First-principles data

Crystal, Space group, Case, Theory, Remark, Result
amorphous In-Zn-O with In:Zn = 1:3, -, "Zn atom (bonded to 4 O; 2.37 Å from the defect) (the lower in coupling of 2 such) at interstitial H (charge -1; as H on metal; nearest metals Zn at 1.6 Å, Zn at 2.4 Å, Zn at 2.4 Å, Zn at 2.7 Å and Zn at 3.2 Å)", r²SCAN, such values missed their lab check; a learned potential made the glass; usually not the lowest form at this charge; includes a lasting rearrangement of the glass, quadrupole coupling C_Q of ⁶⁷Zn -18.4 MHz; field-gradient asymmetry η 0.53
α-cristobalite SiO2(101) with 4.9 single silanols per nm², -, "reaction O-BiCl2* + Sb(SiMe3)3 → O-BiCl(Sb(SiMe3)2)* + SiMe3Cl (ligand swap with a co-reactant; following O-H* + BiCl3 → O-BiCl2* + HCl; the grafted Bi is bonded to one O of the surface), 1.63 nm² cell", r2SCAN+rVV10, not checked against measurements, "activation barrier (from the adsorbed state) 0.93 eV; transition-state energy (relative to the separated reactants) -0.21 eV; reverse barrier (from the adsorbed products) 0.98 eV; overall barrier (largest rise from any state to a later one, desorption included) 0.93 eV"
zinc-blende boron nitride, -, "Zn interstitial, neutral charge state, defect density 1×10²⁰ cm⁻³", HSE06 (partly with r2SCAN force constants) + T-matrix and Boltzmann transport, "the same calculation in r2SCAN missed its lab check; from a small supercell, whose images affect the defect strongly", reduction of the lattice thermal conductivity at 300 K 75 %; added thermal resistivity at 300 K 3.3 m K/kW
pristine GaN(10-10), -, "C atom (bonded to 3 H and N; one of 2 alike) of intact adsorbed HNMe2, adsorbed at an areal density of 1.01/nm²", r2SCAN+rVV10, -, bond length C-H 1.09 Å; bond length C-N 1.47 Å; height above the adsorbate-free surface's top heavy atom 2.5 Å
HfO2, Pca21, "Al on Hf's site next to Y on Hf's site, charge -1, spin 1/2, about C1 symmetry, nucleus: Hf with 7 O at 2.06 to 2.30 Å, 3.58 Å from the atom with the most spin", r2SCAN on HSE06 geometries, this charge is never the stable one; the electron may be partly the host's own, net spin on the atom (in its Voronoi cell) -0.001 electrons
"initially bare InP(110), after adsorbing 2.7 Cl per nm²", -, "removal of one surface atom as PCl3(g), 1.47 nm² cell", HSE06//r2SCAN+rVV10, "not checked against measurements; a rebuilt layer, which a real surface needn't reach; an upper bound", "removal energy (at the easiest site found, with any ligands taken from the surface) 3.66 eV"
germanium (Ge), No. 227, "ordered alloy with Zn substituting for 1 of 16 Ge atoms, cell formula Ge₁₅Zn, SG F-43m, charge 0", RPBE, -, mean lattice constant a (of the host's cell) 5.819 Å
cubic nickel monoaluminide (NiAl), No. 221, Sb-on-Ni substitution, PBEsol on r2SCAN geometries, not checked against measurements; may not be converged with the cell's size, solution energy (against bulk Sb and bulk Ni) 3.95 eV
oxidation by aqueous H₂O₂ plus NH₃ of the Si-Si back bond of SiH₂-Si on an edge of an H-capped Si10 cluster ((100) model), -, "extra explicit H2O: 3, etchant: 1 M and preassociated, oxidation: multistep", LC-ωPBE-D3(BJ)/SMD//B3LYP-D4, this method missed its lab check; the change with temperature is unreliable, "log10 of the Eyring rate per bond in s⁻¹ (80 °C, 1 mol/L of preassociated etchant) -5.0"
hexagonal molybdenum monophosphide (MoP), No. 187, "Mn diffusing by the vacancy mechanism, occupying the P lattice site, associated with a missing P atom", PBEsol on r2SCAN geometries, the same calculation in r2SCAN missed its lab check; an upper bound, activation energy of diffusion at a fixed vacancy concentration 1.79 eV
hexagonal tungsten monocarbide (WC), No. 187, "Pt solute, chemical-potential range limited by precipitation of the pure elements or by vacancies forming spontaneously, without other compounds as competing phases", optB86b-vdW on r2SCAN geometries, not checked against measurements, "equilibrium activation energy of diffusion as an interstitial, from its most stable site (W-rich) 10.09 eV; equilibrium activation energy of diffusion as an interstitial, from its most stable site (C-rich) 10.58 eV"
"clean NiSi(010) (Pnma setting, b the shortest axis)", -, "C atom (bonded to N and 3 C; C-N 1.49 Å, C-C 1.53 Å) of intact adsorbed SiH2(NHtBu)2, adsorbed at an areal density of 0.44/nm²", r2SCAN ΔSCF on r2SCAN+rVV10 geometries, "its lab check passed, but had no case like this; the thin slab distorts; the surface is metastable, as it has a lower form", "core-level C 1s binding energy (from the Fermi level, calibrated to one measured line) 286.49 eV"
surface step ZrCl₄* + AlCl₂* → AlCl₃* + ZrCl₃* at the Al-terminated (110) facet of D0_23-type ZrAl₃, -, -, RPBE//rev-vdW-DF2, this method puts whole depositions too far uphill, reaction energy (each species adsorbed separately) 0.43 eV
ferroelectric o-phase (Pca21) Hf₀.₅Zr₀.₅O₂ (001) layer between two grounded W (110) contacts, -, "8 cation planes thick, ordered alloy, bcc W strained to fit the film, abrupt single-domain model, polarization counted from cubic fluorite, with Mg in place of all the outermost cations and 1 O removed for each outermost cation at its top interface, polarized toward the top interface, planes counted from the interface that the polarization points away from", r2SCAN+rVV10, not checked against measurements; the film became distorted at an interface, mean cation Bader charge in cation plane 1 2.46 e; mean cation Bader charge in cation plane 2 2.67 e; mean cation Bader charge in cation plane 3 2.67 e; mean cation Bader charge in cation plane 4 2.67 e; mean cation Bader charge in cation plane 5 2.67 e; mean cation Bader charge in cation plane 6 2.67 e
amorphous Al₂O₃ with a surface OH density of 7.2 nm⁻², -, "Si atom (in Cl5Si2; bonded to 2 Cl and Si, and to O of the surface) of the adsorbed product of the step O-H* + Si2Cl6 → O-Si(SiCl3)Cl2* + HCl (SiCl3 = trichlorosilyl), adsorbed at an areal density of 0.90/nm²", HSE06 ΔSCF on r2SCAN+rVV10 geometries, "not checked against measurements; one small patch, and a learned potential made the glass; the surface is metastable, as it has a lower form; the product may have lower forms", core-level Si 2p3/2 binding-energy shift (relative to Si bonded to 3 Cl and Si in gaseous Si2Cl6) -1.84 eV
hydrolysis of the Si–Si bond in the SiGe cluster model Si(OH)₃-Si(SiH₃)₂GeH₃ in aqueous solution, -, "extra explicit H2O: 3, medium: pure water, mechanism: associative", LC-ωPBE-D3(BJ)/SMD//B3LYP-D4, this method missed its lab check; the change with temperature is unreliable, "log10 of the Eyring rate per bond in s⁻¹ (80 °C, in pure water) -1.2; log10 of the Eyring rate per bond in s⁻¹ (160 °C, in pure water) 0.0"
Co, P63/mmc, "free-standing 2.38 nm thick (0001) film, 12 atomic layers, 300 K, current along [11-20]", GGA-PBEsol, not checked against measurements, ballistic conductance per width (Fermi level shifted by -0.2 eV) 33.6 G₀/nm; ballistic conductance per width (Fermi level shifted by -0.1 eV) 34.2 G₀/nm; ballistic conductance per width (Fermi level shifted by +0.1 eV) 36.7 G₀/nm; ballistic conductance per width (Fermi level shifted by +0.2 eV) 38.1 G₀/nm
self-standing CeO₂(110) film of 8 cationic layers derived from the bulk Fm-3m fluorite structure, -, "surface substitution 3 O → 2 N, coverage 1 per 42 Å² on each side", LDA on r2SCAN+rVV10 geometries, not checked against measurements, "surface energy (mean of both faces, relative to the crystal and free NH3 and H2O at 0 K) 3.4 J/m²; energy relative to the bulk cubic (fluorite, Fm-3m) phase and free NH3 and H2O at 0 K 1091.0 meV per cation; energy change from the bare film (per 3 O replaced by 2 N, taking up NH3 and giving off H2O, negative if favorable) 5.242 eV; magnitude of the difference between its faces' vacuum levels 0.00 eV"
gaseous RhO3, -, name: rhodium trioxide, G0W0@ωB97X-D3(BJ)//ωB97X-D3(BJ), not checked against measurements; spin-contaminated, "binding energy of occupied level 13 (counted from the highest, with levels of like energy grouped) 17.2 eV; binding energy of occupied level 14 (counted from the highest, with levels of like energy grouped) 29.3 eV; binding energy of occupied level 15 (counted from the highest, with levels of like energy grouped) 30.9 eV"
a shorted capacitor of wurtzite Al0.86B0.14N (0001) between N-ended NbN(111) electrodes, -, "8 cation planes thick, ordered alloy with zigzag chains of the rarer cation, rock-salt NbN strained to fit the film, single domain, planes counted from the interface that the polarization points away from", r2SCAN+rVV10, not checked against measurements; an electrode reconstructed; an interface reacted, mean cation Bader charge in cation plane 7 2.36 e; mean cation Bader charge in cation plane 8 2.37 e
InAl3As4, P-43m, "interstitial Cl, an ordered alloy", HSE, a lower state may be missing; this method missed its lab check, highest stable charge 1 e; lowest stable charge -1 e
polar orthorhombic (Pca21) HfO2 with Y on 12.5% of the cation sites and W on 6.25% of the cation sites, -, "stress-free, one quasi-random Hf26Y4W2O64 cell", HSE, not checked against measurements, lattice constant a 5.292 Å; lattice constant b 5.067 Å; lattice constant c 5.092 Å
Ru(0001) surface with a 1/4 ML p(2×2) oxygen adlayer in hcp hollow sites, -, "C atom (bonded to 2 H, N and C; C-N 1.46 Å, C-C 1.53 Å; one of 3 alike) of intact adsorbed Hf(NEtMe)4, adsorbed at an areal density of 0.57/nm²", PBEsol ΔSCF on r2SCAN+rVV10 geometries, "its lab check passed, but had no case like this; the hole is probably overscreened in this small cell; a charge-transfer final state, so the main line may lie higher", "core-level C 1s binding energy (from the Fermi level, calibrated to one measured line) 286.07 eV"
lanthanum-doped R3m InGaZnO₄ with a dopant concentration of 1.4×10²¹ cm⁻³ (11.1% of the zinc sites), -, "crystalline, Ga and Zn in distinct layers, ordered neutral dopants, lattice constants fixed at pristine r2SCAN values, SOC neglected", TASK on r2SCAN geometries, not checked against measurements, Fermi level above the conduction band edge (undoped host with as many electrons in rigid bands) 1.249 eV; density of states at the Fermi level (undoped host with as many electrons in rigid bands) 2.1e+21 per eV per cm³
near-interfacial F_i defect in an a-HfO₂/a-InGaZn₄O₇ stack, -, "within amorphous HfO₂, 4.6 Å off interface 1, attached to 2 Hf in charge state q = +1, to 3 Hf in charge state q = -1", TASK, one site in one model; a metastable level in HSE06; includes a wider rearrangement of the stack; the same calculation in HSE06 missed its lab check, transition level above valence band of amorphous InGaZn4O7 (0/-1) 0.54 eV
glassy La₂Hf₂O₇, -, "reaction La-O + NH3 → La-NH2 + H-O of one molecule with one La-O bond, at one 2.41 Å bond picked for a low transition state and for a low product, with the attacked La bonded to 6 O, and the leaving O to 1 Hf and 2 La at angles of 86° and 117° to the bond, before the molecule comes", r2SCAN+rVV10, a learned potential made the glass, Bader charge of the attacked La 2.13 e; Bader charge of the leaving O -1.35 e
the product complex of the gas-phase protolysis Ni(CH2CHCH2)Cp + PH3 → Ni(CH2CHCH2)(PH2) + CpH, -, singlet, ωB97X-D3(BJ), -, H-C distance (bond that the reaction forms) 1.10 Å; H-C Mayer bond order (bond that the reaction forms) 0.92
rupture of the Si–H bond in SiF₃-H by hydrolysis in aqueous medium with NH₃ as promoter, -, "1 M etchant, 3 more waters treated explicitly, associative channel", PBE0-D3(BJ)/SMD//B3LYP-D4, this method missed its lab check; the change with temperature is unreliable, "log10 of the Eyring rate per bond in s⁻¹ (80 °C, 1 mol/L of etchant) -0.1"
wurtzite Al₀.₇₅Sc₀.₂₅N co-doped with Mg (4.17% of cation sites) and Hf (4.17% of cation sites), -, "zero stress, single Al₃₂Sc₁₂Hf₂Mg₂N₄₈ SQS, homogeneous polarization switching via the nonpolar h-BN-like phase", HSE06 on r2SCAN+rVV10 geometries, not checked against measurements, switching barrier 85.4 meV per formula unit
NH-terminated TiN(111) (1 ML of NH on the sites of the next N layer), -, "F atom (in ClF, which has no bond to the surface; bonded to Cl) of reacted ClF3 (split into ClF2 (on Ti) and F (on Ti)), adsorbed at an areal density of 1.08/nm²", PBEsol ΔSCF on r2SCAN+rVV10 geometries, "its lab check passed, but had no case like this; an idealized termination; other products may be lower; a charge-transfer final state, so the main line may lie higher", "core-level F 1s binding energy (from the Fermi level, calibrated to one measured line) 683.93 eV"
on-surface decomposition of Mo(N(CH₃)₂)4* to Mo(N(CH₃)₂)3* and N(CH₃)₂* on Mo(321) with an C coverage of 7.2 per nm², -, A = 1.67 nm², r2SCAN+rVV10//rev-vdW-DF2, the same calculation in rev-vdW-DF2 missed its lab check on clean surfaces' barriers; the surface itself rearranges; an adsorbed state may be short-lived, activation barrier from the adsorbed reactant 0.15 eV
ZrSiO4, I41/amd, "Y on Zr's site next to Y on Zr's site, charge -1, spin 1/2, about Cs symmetry, nucleus: Y with 8 O at 2.17 to 2.39 Å, part of the defect, 2.34 Å from the atom with the most spin", r2SCAN on HSE06 geometries, the isotropic part lacks core polarization, isotropic ⁸⁹Y hyperfine coupling a 3.53 MHz; axial ⁸⁹Y hyperfine coupling b (A∥ = a + 2b) 0.12 MHz